Calculated properties

When CaSrTi2O6 (P4/mmm) (external pressure of 6 GPa) is calculated with GLLB-SC, the computed minimum direct band gap is 4.270 eV.

When Ge2Ga2O5 (P-3m1) is calculated with PBE0, the computed minimum direct band gap is 2.246 eV.

We ran HSE03 on cubic BaTiO3 (Pm-3m) and found that its computed minimum direct band gap is 2.972 eV. As measured, it has a band gap of 3.41 eV (thermal gap from high-temperature equilibrium conductivity (above 600 C), conductivity minimum vs PO2).

We ran HSE06@PBE on PbB2GeO6 (R-3) and found that its computed minimum direct band gap is 5.837 eV.

We ran PBEsol on ZrHfO4 (Pmc2_1) (same cell size and shape as ZrTiO4) and found that its computed minimum direct band gap is 4.891 eV.

When InGaS2 (Pm) is calculated with PBE+D3, the computed minimum direct band gap is 0.982 eV.

When Ba2YTaF12 (C222) (under uniaxial strain of -2% in the [010] direction) is calculated with HSE06@PBE, the computed minimum direct band gap is 7.368 eV.

When In3GaTeSe3 (Cm) (under uniaxial strain of +1% in the [001] direction) is calculated with PBE+D3(BJ), the computed minimum direct band gap is 0.244 eV.

We ran PBE+D3(BJ) on Mo2S3Se (P3m1) (under uniaxial strain of -3% in the [1-100] direction) and found that its computed minimum direct band gap is 1.443 eV.

When YScAlN3 (Imm2) is calculated with PBEsol, the computed minimum direct band gap is 1.033 eV.

We ran PBE on LuAlO3 (R3m) (-2% biaxial strain in the (0001) plane) and found that its computed minimum direct band gap is 3.758 eV.

We ran HSE06@PBE on SrPb2Zr2Nb2O12 (R-3m) (on the lattice of Ba2SrZr2Nb2O12) and found that its computed minimum direct band gap is 4.102 eV.